We ran r2SCAN on strontium hafnate (Cmcm, no. 63) (biaxially strained by -1% in the (001) plane) and found that its longest distance from Sr to its first shell of neighbours is 2.891 Å and its strain normal to the (001) plane is 0.777 %.